First-principles data

| Compound | Symmetry | System | Method | Remark | Result |
|---|---|---|---|---|---|
| HfMoGa6 | P4/mmm | neutral Mo vacancy, 32-atom cell | v2-sregTM | doubtful: the average over energy may be far from the value at the Fermi level itself, and can even change the other way | density of states within about 0.4 eV of the Fermi level 0.300 states/eV per atom |
| Y-Co-In compound Y2CoIn | Cmcm | - | DFT (PBEsol) | - | density of states within about 0.4 eV of the Fermi level 0.827 states/eV per atom |
| PdPtNi2Ge2 (palladium platinum nickel germanide) | P4mm | copper-for-palladium substitution, 1 of 4 replaced | HSE06 hybrid DFT | - | density of states within about 0.4 eV of the Fermi level 0.222 states/eV per atom |
| Ni6In2SnSb (nickel indium tin antimonide) | P-6m2 | neutral antimony antisite on the indium site, 30-atom supercell | DFT-LDA | - | density of states within about 0.4 eV of the Fermi level 0.613 states/eV per atom |
| In3Se4 (indium selenide) | R-3m | sodium-for-indium substitution (6-fold site), 1 of 12 replaced | HSE06+D3(BJ) | - | density of states within about 0.4 eV of the Fermi level 0.087 states/eV per atom |
| Ti-Au compound TiAu4 | C2/m | cadmium-for-gold substitution, 1 of 24 replaced | r2SCAN meta-GGA | doubtful: the average over energy may be far from the value at the Fermi level itself, and can even change the other way | density of states within about 0.4 eV of the Fermi level 0.723 states/eV per atom |
| ordered GaAs0.375Sb0.625 | P1 | phosphorus-for-antimony substitution (site 5 of 5), 1 of 10 replaced | r2SCAN+SOC | - | density of states within about 0.4 eV of the Fermi level 0.028 states/eV per atom |
| Zr3VC2 (zirconium vanadium carbide) | P63/mmc | - | r2SCAN meta-GGA | not the ground state | density of states within about 0.4 eV of the Fermi level 0.671 states/eV per atom; spin polarisation near the Fermi level -3.89 %; largest spin moment on one atom 1.933 μB |
| HfZr5TiN7 | Cm | O substituting for N (site 6 of 7), 1 in 21 | r2SCAN meta-GGA | - | density of states within about 0.4 eV of the Fermi level 0.341 states/eV per atom |
| Zr6C3N2 | C2/m | - | DFT-LDA | - | density of states within about 0.4 eV of the Fermi level 0.308 states/eV per atom |
| rhombohedral Ni3C | - | tantalum-for-nickel substitution, 4.17% Ta doping | MS-B86bl | - | density of states within about 0.4 eV of the Fermi level 0.587 states/eV per atom |
| ordered Mg2In2.5Ga0.5 | P-1 | neutral vacant indium site (next to 1 Ga, 4 In and 7 Mg), 30-atom supercell | r2SCAN meta-GGA | - | density of states within about 0.4 eV of the Fermi level 0.369 states/eV per atom |